formula & space group & method & remark & bulk modulus B [GPa] \\
\hline
Ca2CuAuN & P4/mmm & DFT-PBEsol & - & 79 \\
LiLuS2 & I4_1/amd & PET-OMat-S (machine-learned potential) & - & 52 \\
SnSi11 & P-4m2 & DFT-PBEsol & - & 87 \\
Li2BaCdSb2 & C2/m & AM05 & doubtful: the cell is unstable against strain in DFT & 33 \\
V6IrGa & Pm-3 & hybrid DFT (HSE06) & - & 232 \\
Ca2MoSeO8 & I-4 & DFT (r2SCAN) & - & 89 \\
Pb5SnTe6 & C2/m & GFN1-xTB (tight binding) & - & 98 \\
Hf2ZrIn & P4/mmm & DFT-PBEsol & - & 106 \\